Computed values

a stack of MoSe2, MoSe2 and WSe2 (bottom to top) in AbA CaC AcA stacking, sites lettered from the bottom, anions in capitals, strained to a common lattice by rev-vdW-DF2 with spin-orbit coupling (remark: not checked against measurements) → calculated band gap 0.92 eV
(10-10)-oriented AlN whose outermost Al atoms each carry one NH2 and whose outermost N atoms each carry one H, N atom (in AlClH2N; bonded to 2 H and Al; accepting 2 H bonds from N, donating an H bond to N) of the adsorbed product of the step N-AlMeCl* + NH3 → N-AlCl(NH2)* + CH4 (earlier: AlMe2Cl monomer binds at N-H and loses Me as CH4), coverage 1.08 per nm² by r²SCAN ΔSCF on r²SCAN+rVV10 geometries (remark: not checked against measurements; the product may have lower forms) → core-level N 1s binding-energy shift (relative to N bonded to 3 H in gaseous NH3) -3.67 eV, initial-state part of the N 1s shift (relative to N bonded to 3 H in gaseous NH3) -1.16 eV, final-state (screening) part of the N 1s shift (relative to N bonded to 3 H in gaseous NH3) -2.51 eV
the reaction NHNH* → NHN* + H* on Ni(111) by rev-vdW-DF2 (remark: this method missed its lab check) → activation barrier from the adsorbed reactant 1.02 eV, energy of the transition state relative to the gas-phase reactant -0.93 eV
aqueous cleavage of the Si-N bond of Si(OH)3-NH2 (a cluster model of silicon nitride) by acetic acid, 3 further explicit waters, etchant at 1 mol/L, associative path by ωB97M-V/SMD//B3LYP-D4 (remark: this method missed its lab check) → Gibbs energy of the reactant complex relative to the separated reactants (25 °C) 9.1 kJ/mol, Gibbs energy of the first transition state relative to the separated reactants (Si-O forms, 25 °C) 17.6 kJ/mol, Gibbs energy of the intermediate relative to the separated reactants (adduct, 25 °C) -14.9 kJ/mol, Gibbs energy of the second transition state relative to the separated reactants (Si-N breaks, 25 °C) 10.1 kJ/mol, Gibbs energy of the product complex relative to the separated reactants (25 °C) -14.3 kJ/mol
OH-terminated β-Ga2O3(010) (5.8 terminal and 5.8 bridging groups per nm²) after exchange of 2.9 OH groups per nm² for chlorine, reaction OH(surface) + HCl(g) → Cl(surface) + H2O(g), 1.37 nm² cell by HSE06//r²SCAN+rVV10 (remark: not checked against measurements) → mean reaction energy (from zero up to this coverage) -0.58 eV, mean reaction energy (from 0.7 per nm² up to this coverage) -0.57 eV
BH3 on a (2×2)-O overlayer at fcc hollows on Ir(111), θ_O = 1/4 ML, coverage 0.98 per nm², intact by RPBE (remark: not checked against measurements; counts from the monomer, though the vapour can be largely dimers; at best metastable, as a reacted form is lower in r2SCAN+rVV10) → adsorption energy (negative if bound) -1.13 eV
the reaction CH2OH* → CHOH* + H* on Si-terminated PtSi(011) (axes b < a < c) by optB88-vdW//rev-vdW-DF2 (remark: the same calculation in rev-vdW-DF2 missed its lab check; the barrier may be too low, as DFT didn't follow the whole path) → activation barrier from the adsorbed reactant 1.34 eV
baddeleyite-type hafnia, defect pair of a Zr atom occupying a Hf lattice site and an O-site vacancy, on the O site with 3 Hf neighbours at a mean 2.08 Å, net spin 0 μB at charge +2 and 1 μB at charge +1 by DD-r²SCAN (remark: such values missed their lab check) → emission width at 0 K (electron capture at charge +2) 0.51 eV
bare Cu(111) slab, MoCl5 adsorbed on a full inhibitor layer of 3-hexyne (bound by hexyne → C6H9* + ½ H2; 2.7 per nm²), 1.48 nm² cell by transition-state theory on r²SCAN+rVV10 (remark: not checked against measurements; with estimated vibrations) → Arrhenius activation energy of molecular desorption (400 °C) 1.98 eV, log10 of the prefactor of molecular desorption in s⁻¹ (400 °C) 17.7, log10 of the rate constant of molecular desorption in s⁻¹ (250 °C) -1.4, log10 of the rate constant of molecular desorption in s⁻¹ (400 °C) 2.9, log10 of the rate constant of molecular desorption in s⁻¹ (550 °C) 5.6
the first transition state in the aqueous oxidation of the Si-Si bond of Si(OH)3-SiH3 (a cluster model of silicon) by HO2⁻, 4 further explicit waters, etchant at 1 mol/L, multistep oxidation; at this point: Si-O forms by ωB97M-V/SMD//B3LYP-D4 → Si-Si Wiberg bond order (bond to the leaving group) 0.90, intrinsic atomic orbital charge on the central Si 1.51 e, intrinsic atomic orbital charge on the leaving Si 0.31 e, Si-O Wiberg bond order (forming bond) 0.16
LiIr (space group P-6m2), r2SCAN structure by LAK + Boltzmann transport with a constant mean free path (remark: the same calculation in r2SCAN missed its lab check; so anisotropic that a polycrystal's value can lie far from the mean; numerically unsure, as it hardly conducts in one direction) → apparent carrier density from the size of the mean Hall coefficient at 295 K 5.31 ×10²² cm⁻³
Si dangling-bond defect with one Si-O and two Si-Si back bonds near the interface between the HfO2/SiO2 gate dielectric and Si(001) (model 2), 0.5 Å into the Si from interface 1, the upper (001) face of Si against SiO2, total charge +1, reaction: Si-H + H in a bond of the channel → bare Si + H2 by DFT-r2SCAN (remark: one path at one site in one model; only H's modes are counted; the same calculation in HSE06 missed its lab check) → zero-point correction to the forward barrier (with hydrogen) -0.084 eV, zero-point correction to the forward barrier (with deuterium) -0.060 eV, zero-point correction to the reverse barrier (with hydrogen) 0.028 eV, zero-point correction to the reverse barrier (with deuterium) 0.020 eV, zero-point correction to the reaction energy (with hydrogen) -0.112 eV, zero-point correction to the reaction energy (with deuterium) -0.080 eV
clean GaAs(001)-c(4×4)β, reaction AsH3(g) → AsH2* + H* (dissociative adsorption) at the two atoms of one dimer (bare As and bare As), the dimer is the middle one of its block, 1.28 nm² cell by transition-state theory on RPBE//r²SCAN+rVV10 (remark: r2SCAN+rVV10 missed its lab check on barriers) → log10 of the rate of crossing the barrier in s⁻¹ (from the gas at 1 Torr, per free site, 400 °C) -10.0, log10 of the rate of crossing the barrier in s⁻¹ (from the gas at 1 Torr, per free site, 550 °C) -7.5, log10 of the rate of crossing the barrier in s⁻¹ (from the gas at 1 Torr, per free site, 700 °C) -5.8
NbAl3 (niobium trialuminide) (space group I4/mmm), mode I cleavage on (110), D022 structure, cut between atomic planes 1.35 Å apart, with Al outermost on one side and Nb and Al on the other by DFT-r2SCAN (remark: not checked against measurements; r2SCAN probably overstates the clean faces' magnetism) → relaxed work of separation (both faces together, in the 1×1 cell) 3.95 J/m², rigid work of separation (both faces together, unrelaxed) 4.54 J/m², peak traction (in rigid separation) 32.1 GPa, opening at the peak traction 0.65 Å, rigid work of separation per broken bond 0.55 eV
gaseous Zr(NMe2)2(OH)2, name: bis(dimethylamido)dihydroxozirconium by ωB97M-V//ωB97X-D3(BJ) → N 2p share of the orbital emptied by vertical ionization 68 %, H 1s share of the orbital emptied by vertical ionization 17 %, Zr 4d share of the orbital emptied by vertical ionization 6 %, root-mean-square radius of the orbital emptied by vertical ionization 1.6 Å
amorphous Ga-Zn-O with Ga:Zn = 1:5, O atom (bonded to 3 Zn; 2.60 Å from the defect) at interstitial H (charge -1; as H on metal; nearest metals Zn at 1.6 Å, Zn at 1.8 Å, Zn at 2.6 Å, Ga at 2.9 Å and Zn at 3.2 Å) by DFT-r2SCAN (remark: such values missed their lab check; a learned potential made the glass; usually not the lowest form at this charge) → quadrupole coupling C_Q of ¹⁷O 4.27 MHz, field-gradient asymmetry η 0.12
Ir_2 cluster on the clean Ti-terminated TiN(111) surface, lowest flat-lying form by DFT-PBEsol (remark: includes a change of the slab's own moment; the slab's magnetism may be an artefact) → shortest Ir-Ir distance within the cluster 2.91 Å, shortest distance to a surface Ti atom 2.38 Å, net Bader charge on the cluster -2.25 e, net Hirshfeld spin moment on the cluster 0.0 μB, adhesion energy against the free cluster frozen in this shape (positive if bound) 14.61 eV
Ti5P3 (space group Pnma) by rev-vdW-DF2 (remark: not checked against measurements) → harmonic enthalpy of formation at 298 K (from solid Ti and black phosphorus) -1.168 eV/atom
OH/H-terminated Si(100)-(2×1) (one of each per dimer, all OH on the same side of the dimer row), O atom (in C2H4O2; bonded to H and C) of reacted acetic acid (inserted into a surface Si-Si bond), coverage 0.85 per nm² by PBEsol ΔSCF on r²SCAN+rVV10 geometries (remark: other products may be lower) → core-level O 1s binding energy (from the vacuum level of the adsorbate-free surface, calibrated to one measured line) 537.39 eV
Σ39 (752)[-111] symmetric tilt grain boundary in bcc Nb by DFT-r2SCAN (remark: not checked against measurements) → work of separation to the crystal's plain, relaxed faces 3.73 J/m², work of cleaving the perfect crystal on the boundary's planes 4.82 J/m²
CH3NH/Ti5Si3(0001) with mixed Si/Ti termination by optB88-vdW//rev-vdW-DF2 (remark: the same calculation in rev-vdW-DF2 missed its lab check; the program warned about an electronic state) → formation energy (against CH4(g), NH3(g) and H2(g)) -0.81 eV
Si substituting for Ni at the coincidence interface of NiAl(110) with bcc Ta(110), one solute atom per 0.70 nm², matched at 2:3 surface cells, rotated by 0°, Ta strained by 0.1% and 0.1% by DFT-PBEsol (remark: the same calculation in r2SCAN missed its lab check; an idealized interface, with no sites tried inside the Ta; a lower, rearranged form isn't counted; the conductor would break within itself first) → Rice-Wang change in the work of separation per solute atom (negative if embrittling) (solute on the Ta fracture surface) -0.26 eV
BN (boron nitride) (space group F-43m), in tension along [110], other stresses relaxed by DFT-PBEsol → true tensile stress (at 1% tensile strain) 8.68 GPa, true tensile stress (at 2.5% tensile strain) 20.8 GPa, true tensile stress (at 5% tensile strain) 38.4 GPa, true tensile stress (at 7.5% tensile strain) 52.9 GPa, true tensile stress (at 10% tensile strain) 64.7 GPa, true tensile stress (at 12.5% tensile strain) 74.0 GPa
ZrN (zirconium nitride) (space group Fm-3m), Si randomly substituted for Zr, 2.9 per 100 lattice sites, or 6% of the Zr sites, atoms at rest, averaged over directions by LDA + Kubo-Greenwood on PBEsol geometries (remark: not checked against measurements) → residual resistivity 30.1 μΩ cm, residual resistivity per defect concentration 10 μΩ cm per % of sites